Compound  Functional  Remark  log10 of the forward rate coefficient in s⁻¹ at 200 °C  log10 of the forward rate coefficient in s⁻¹ at 300 °C  log10 of the forward rate coefficient in s⁻¹ at 400 °C  log10 of the reverse reaction rate per site in s⁻¹ at unit coverages and 300 °C
SiH<sub>2</sub>CH<sub>2</sub>CHCH<sub>2</sub>(ads) → CH<sub>2</sub>CHCH<sub>2</sub>(ads) + SiH<sub>2</sub>(ads) on mixed-terminated (Ni/Si) NiSi(111)  harmonic transition-state theory on r2SCAN+rVV10//rev-vdW-DF2  the same calculation in rev-vdW-DF2 missed its lab check on barriers  3.9  5.4  6.4  0.0
elementary step AlF<sub>2</sub>I* → AlFI* + F* at the Al/Rh-terminated (110) surface of RhAl  harmonic transition-state theory on RPBE//rev-vdW-DF2  a pose with a barely broken bond is lower  7.3  8.4  9.1  10.0